{"formula": "CaMg2Ag4", "sg": "I4/mmm, tetragonal", "xc": "PET-OMAD-S (machine-learned potential)", "mean atomic volume [Å³ per atom]": 20}
{"formula": "Bi3SbSe2Te4", "sg": "R3m, rhombohedral", "xc": "r2SCAN+D3(BJ)", "electron effective mass [m_e]": 0.17}
{"formula": "Ba3SrGa4Si4", "sg": "P-6m2, hexagonal", "case": "uniaxially strained by -2.25% along [0001]", "xc": "DFT (PBEsol)", "wavenumber of the lowest-lying optical phonon at the Brillouin zone centre (negative if imaginary) [cm-1]": 33.03}
{"formula": "Sr2NaLaIr", "sg": "P4/mmm, tetragonal", "case": "lattice fixed to that of Sr2CaLaIr", "xc": "DFT (PBEsol)", "ρ_ph(300 K) in the ab plane [μΩ cm]": 34.72, "e-ph resistivity at 300 K (I ∥ c) [μΩ cm]": 38.91, "electron-phonon coupling parameter": 0.221, "electronic mean free path at T = 300 K [nm]": 8.223}
{"formula": "PbCdSe2", "sg": "R3m", "xc": "DFT (PBEsol)", "hole eff. mass (directional harmonic avg.) [m_e]": 0.635}
{"formula": "Ir2MnGa", "sg": "P4/mmm", "xc": "MACE-MPA-0 (machine-learned potential)", "enthalpy of formation [eV atom⁻¹]": -0.3}
{"formula": "MnCo2Ga3", "sg": "P4/mmm, tetragonal", "case": "-3.6% biaxial strain in (110), no Poisson relaxation", "xc": "PBEsol+DMFT", "largest paramagnetic-state d-shell local moment at long times [Bohr magnetons]": 2.313, "max. instantaneous d moment [Bohr magnetons]": 2.811}
{"formula": "HfTiCu4Al2", "sg": "P-6m2, hexagonal", "xc": "r2SCAN+SOC", "enthalpy of formation [eV atom⁻¹]": -0.3}
{"formula": "RbLiWO4", "sg": "I-4, tetragonal", "xc": "B3PW91", "calculated band gap E_g [eV]": 6.9}
{"formula": "Ti2CuAg3", "sg": "P-6m2", "case": "+1.5% biaxial strain in the (11-20) plane, other dimensions held", "xc": "EAM (force field)", "E_strain [meV/atom]": 6.075, "mean in-plane stress (negative in compression) [GPa]": 3.679}
{"formula": "AgC2N3", "sg": "Pnma, orthorhombic", "case": "ε_biax = +2% in the (001) plane", "xc": "r2SCAN meta-GGA", "remark": "without LO-TO splitting", "highest Γ-point phonon frequency [cm-1]": 2351}
{"formula": "CuAl2Se3Br", "sg": "Cm, monoclinic", "xc": "TPSS", "remark": "doubtful: it includes the strain energy of another functional's geometry", "enthalpy of formation [eV atom⁻¹]": -0.8}
{"formula": "RbClF6", "sg": "R-3m, rhombohedral", "case": "lattice fixed to that of RbBrF6", "xc": "r2SCAN+D3(BJ)-ATM", "wavenumber of the lowest-lying optical phonon at the Brillouin zone centre (negative if imaginary) [cm-1]": -33.47, "ε_∞ (isotropic average)": 2.343, "static refractive index n(0) averaged over directions": 1.531, "linear birefringence (e-ray index minus o-ray index)": 0.030}
{"formula": "HgPb3S2Te2", "sg": "Cm, monoclinic", "xc": "HSE06 hybrid DFT", "electron effective mass [m_e]": 0.18}
{"formula": "YAg5As", "sg": "P4/mmm, tetragonal", "xc": "MACE-MPA-0 (machine-learned potential)", "wavenumber of the lowest-lying optical phonon at the Brillouin zone centre (negative if imaginary) [cm-1]": 46.55}
{"formula": "AgNiCu2", "sg": "Pmm2, orthorhombic", "xc": "optPBE-vdW", "mean atomic volume [Å³ per atom]": 13}